Computed values

PBEsol ΔSCF on r²SCAN+rVV10 geometries gives a surface N atom (bonded to 3 Si, and to Al of the adsorbate; 0.1 Å below the adsorbate-free surface's top heavy atom) beside reacted AlMe3 (split into CH3Al (on N) and 2 × CH3 (on Si)) on bare β-Si3N4(10-10) (coverage 0.76 per nm²) (remark: its lab check passed, but had no case like this; other products may be lower) a core-level N 1s binding energy (from the vacuum level of the adsorbate-free surface, calibrated to one measured line) of 404.30 eV and a core-level N 1s binding-energy shift (relative to the substrate's own line) of 0.64 eV.